We ran HSE06 on r2SCAN geometries on an In atom (bonded to 6 O at 2.14 to 2.42 Å) in amorphous InZnO_x (In/Zn = 2/1) (defect-free, quenched sample 8) (remark: such values missed their lab check, which had only other elements; a learned potential made the glass) and found that its C_Q (e²qQ/h) of ¹¹⁵In is 224 MHz.

When an In atom (bonded to 5 O; 3.19 Å from the defect) at an O vacancy holding one H (charge -1; as H on metal; the missing O was bonded to 3 Ga; nearest metals Ga at 1.6 Å, Ga at 2.1 Å, Ga at 2.9 Å, In at 3.1 Å and In at 3.4 Å) in amorphous InGaO_x (In/Ga = 1/2) is calculated with HSE06 on r2SCAN geometries (remark: such values missed their lab check, which had only other elements; a learned potential made the glass; metals trap two of the electrons, and in HSE06 such forms are almost never as stable as charge +1; includes a lasting rearrangement of the glass), the C_Q (e²qQ/h) of ¹¹⁵In is 293 MHz.

When an In atom (bonded to 5 O; 3.17 Å from the defect) at interstitial H (charge +1; as a hydroxyl; nearest metals In at 2.7 Å, Zn at 2.7 Å, In at 2.8 Å, In at 2.9 Å and In at 3.2 Å) in amorphous InZnO_x (In/Zn = 5/1) is calculated with LAK on r2SCAN geometries (remark: such values missed their lab check, which had only other elements; a learned potential made the glass; includes a lasting rearrangement of the glass), the C_Q (e²qQ/h) of ¹¹⁵In is 275 MHz.

We ran LAK on r2SCAN geometries on an In atom (bonded to 5 O; to 6 O without the defect; 2.26 Å from the defect) at an O vacancy (charge +2; the missing O was bonded to 2 In and 1 Ga; nearest metals In at 2.3 Å, Ga at 2.3 Å, In at 2.4 Å, Ga at 3.2 Å and In at 3.4 Å) in amorphous InGaO_x (In/Ga = 3/1) (remark: such values missed their lab check, which had only other elements; a learned potential made the glass; includes a lasting rearrangement of the glass) and found that its C_Q (e²qQ/h) of ¹¹⁵In is 309 MHz.

When an In atom (bonded to 6 O; 3.56 Å from the defect) at an O vacancy (charge +2; the missing O was bonded to 4 Zn; nearest metals Zn at 2.0 Å, Zn at 2.1 Å, Zn at 2.3 Å, Zn at 2.5 Å and Zn at 3.5 Å) in amorphous InZnO_x (In/Zn = 1/2) is calculated with LAK on r2SCAN geometries (remark: such values missed their lab check, which had only other elements; a learned potential made the glass; includes a lasting rearrangement of the glass), the C_Q (e²qQ/h) of ¹¹⁵In is -218 MHz.

We ran r2SCAN on an In atom (bonded to 4 O; to 5 O without the defect; 2.28 Å from the defect) at an O vacancy (charge 0; the missing O was bonded to 2 In and 2 Zn; nearest metals Zn at 1.5 Å, In at 1.9 Å, In at 2.3 Å, Zn at 2.3 Å and Zn at 3.5 Å) in amorphous InGaZnO_x (In/Ga/Zn molar ratio 3/1/1) (remark: such values missed their lab check, which had only other elements; a learned potential made the glass; it may ionize in a larger cell) and found that its C_Q (e²qQ/h) of ¹¹⁵In is -265 MHz and its quadrupolar asymmetry is 0.81.

We ran LAK on r2SCAN geometries on an In atom (bonded to 5 O; to 6 O without the defect; 2.58 Å from the defect) at an O vacancy holding one H (charge +1; as H on metal; the missing O was bonded to 4 In; nearest metals In at 2.2 Å, In at 2.2 Å, In at 2.4 Å, In at 2.6 Å and In at 3.6 Å) in amorphous InGaO_x (In/Ga = 2/1) (remark: such values missed their lab check, which had only other elements; a learned potential made the glass) and found that its C_Q (e²qQ/h) of ¹¹⁵In is -248 MHz.

When an In atom (bonded to 5 O; 3.55 Å from the defect) at interstitial H (charge -1; as H on metal; nearest metals In at 1.9 Å, In at 2.5 Å, In at 2.5 Å, Zn at 2.5 Å and Ga at 2.7 Å) in amorphous In-Ga-Zn oxide (In:Ga:Zn = 2:1:3) is calculated with HSE06 on r2SCAN geometries (remark: such values missed their lab check, which had only other elements; a learned potential made the glass; usually not the lowest form at this charge), the C_Q (e²qQ/h) of ¹¹⁵In is 293 MHz.

We ran LAK on r2SCAN geometries on an In atom (bonded to 6 O; 3.84 Å from the defect) at an O vacancy (charge 0; the missing O was bonded to 3 In and 1 Zn; nearest metals Zn at 1.7 Å, In at 2.0 Å, In at 2.2 Å, In at 2.8 Å and Zn at 3.0 Å) in amorphous InGaZnO_x (In/Ga/Zn molar ratio 5/1/3) (remark: such values missed their lab check, which had only other elements; a learned potential made the glass; it may ionize in a larger cell) and found that its C_Q (e²qQ/h) of ¹¹⁵In is -197 MHz.

We ran r2SCAN on an In atom (bonded to 5 O and 1 H; to 6 O without the defect; 2.42 Å from the defect) at an O vacancy holding one H (charge -1; as H on metal; the missing O was bonded to 3 In and 1 Ga; nearest metals In at 1.6 Å, Ga at 1.7 Å, In at 2.4 Å, In at 2.4 Å and Ga at 3.6 Å) in amorphous InGaO_x (In/Ga = 1/1) (remark: such values missed their lab check, which had only other elements; a learned potential made the glass; metals trap two of the electrons, and in HSE06 such forms are almost never as stable as charge +1; the sign means little, as η is near 1) and found that its C_Q (e²qQ/h) of ¹¹⁵In is 212 MHz and its quadrupolar asymmetry is 0.95.

We ran HSE06 on r2SCAN geometries on an In atom (bonded to 6 O; 3.35 Å from the defect) at an O vacancy holding two H (charge 0; as two H on metals; the missing O was bonded to 2 Ga and 2 Zn; nearest metals Zn at 1.9 Å, Ga at 2.0 Å, Ga at 2.1 Å, Zn at 2.4 Å and Zn at 3.4 Å) in amorphous In-Ga-Zn oxide (In:Ga:Zn = 1:3:2) (remark: such values missed their lab check, which had only other elements; a learned potential made the glass) and found that its C_Q (e²qQ/h) of ¹¹⁵In is 235 MHz.

We ran LAK on r2SCAN geometries on an In atom (bonded to 6 O; 2.79 Å from the defect) at interstitial H (charge -1; as a hydroxyl; nearest metals Ga at 2.4 Å, Zn at 2.6 Å, In at 2.8 Å, Ga at 3.0 Å and Ga at 3.1 Å) in amorphous In-Ga-Zn oxide (In:Ga:Zn = 2:3:1) (remark: such values missed their lab check, which had only other elements; a learned potential made the glass; metals trap two of the electrons, and in HSE06 such forms are almost never as stable as charge +1; includes a lasting rearrangement of the glass; the sign means little, as η is near 1) and found that its C_Q (e²qQ/h) of ¹¹⁵In is -124 MHz.

When an In atom (bonded to 5 O at 2.06 to 2.20 Å) (the lower in coupling of 2 such) in amorphous InGaZnO_x (In/Ga/Zn molar ratio 3/2/1) (defect-free, quenched sample 8) is calculated with HSE06 on r2SCAN geometries (remark: such values missed their lab check, which had only other elements; a learned potential made the glass; the sign means little, as η is near 1), the C_Q (e²qQ/h) of ¹¹⁵In is 183 MHz.

We ran r2SCAN on an In atom (neighbours O at 2.09, 2.10, 2.14, 2.17 and 2.49 Å; nearest metal Zn at 3.22 Å; 1.8 Å from the defect) at an O vacancy (charge +2; the missing O was bonded to 3 In; nearest metals In at 1.8 Å, In at 2.4 Å, In at 2.5 Å, In at 3.2 Å and In at 3.3 Å) in amorphous InGaZnO_x (In/Ga/Zn molar ratio 10/1/1) (remark: such values missed their lab check, which had only other elements; a learned potential made the glass) and found that its C_Q (e²qQ/h) of ¹¹⁵In is -223 MHz and its quadrupolar asymmetry is 0.37.

We ran LAK on r2SCAN geometries on an In atom (bonded to 5 O; 3.66 Å from the defect) at interstitial H (charge -1; as H on metal; nearest metals Zn at 1.6 Å, In at 1.9 Å, Zn at 2.5 Å, Ga at 3.5 Å and Ga at 3.5 Å) in amorphous-phase InGaZnO4 (remark: such values missed their lab check, which had only other elements; a learned potential made the glass; usually not the lowest form at this charge; the sign means little, as η is near 1) and found that its C_Q (e²qQ/h) of ¹¹⁵In is 181 MHz.

When an In atom (bonded to 6 O at 2.04 to 2.35 Å) in amorphous In-Ga-Zn oxide (In:Ga:Zn = 1:4:1) (defect-free, quenched sample 6) is calculated with r2SCAN (remark: such values missed their lab check, which had only other elements; a learned potential made the glass; the sign means little, as η is near 1), the C_Q (e²qQ/h) of ¹¹⁵In is -167 MHz and the quadrupolar asymmetry is 0.97.

We ran r2SCAN on an In atom (with a share of the trapped electrons; neighbours O at 2.08, 2.13, 2.17 and 2.59 Å; nearest metal In at 2.89 Å; 1.43 Å from the defect) at an O vacancy with one H 3.3 Å away (charge -1; as H on metal; the missing O was bonded to 3 In; the metals nearest to the vacant site are In at 1.4 Å, In at 1.9 Å, In at 2.3 Å, In at 3.1 Å and In at 3.8 Å) in amorphous In2O3 (remark: such values missed their lab check, which had only other elements; a learned potential made the glass; metals trap two of the electrons, and in HSE06 such forms are almost never as stable as charge +1) and found that its C_Q (e²qQ/h) of ¹¹⁵In is 245 MHz and its quadrupolar asymmetry is 0.68.

When an In atom (bonded to 6 O; 2.66 Å from the defect) at an O vacancy with two H 2.2 and 4.7 Å away (charge +2; as one H on metal and a hydroxyl; the missing O was bonded to 2 In, 1 Ga and 1 Zn; the metals nearest to the vacant site are Zn at 2.0 Å, Ga at 2.1 Å, In at 2.5 Å, In at 2.9 Å and Ga at 3.2 Å) in amorphous In-Ga-Zn oxide (In:Ga:Zn = 1:2:1) is calculated with LAK on r2SCAN geometries (remark: such values missed their lab check, which had only other elements; a learned potential made the glass), the C_Q (e²qQ/h) of ¹¹⁵In is 163 MHz.

We ran HSE06 on r2SCAN geometries on an In atom (bonded to 4 O and 1 H; to 5 O without the defect; 2.03 Å from the defect) at an O vacancy holding one H (charge +1; as H on metal; the missing O was bonded to 2 In and 2 Zn; nearest metals Zn at 2.0 Å, Zn at 2.0 Å, In at 2.2 Å, In at 2.9 Å and Zn at 3.2 Å) in amorphous In-Zn oxide (In:Zn = 1:5) (remark: such values missed their lab check, which had only other elements; a learned potential made the glass) and found that its C_Q (e²qQ/h) of ¹¹⁵In is -335 MHz.

We ran r2SCAN on an In atom (bonded to 6 O at 2.07 to 2.45 Å) in amorphous InGaZnO_x (In/Ga/Zn molar ratio 2/1/2) (defect-free, quenched sample 7) (remark: such values missed their lab check, which had only other elements; a learned potential made the glass) and found that its C_Q (e²qQ/h) of ¹¹⁵In is -333 MHz and its quadrupolar asymmetry is 0.36.

We ran HSE06 on r2SCAN geometries on an In atom (bonded to 7 O at 2.13 to 2.62 Å) in amorphous InGaZnO_x (In/Ga/Zn molar ratio 2/1/1) (defect-free, quenched sample 8) (remark: such values missed their lab check, which had only other elements; a learned potential made the glass) and found that its C_Q (e²qQ/h) of ¹¹⁵In is -175 MHz.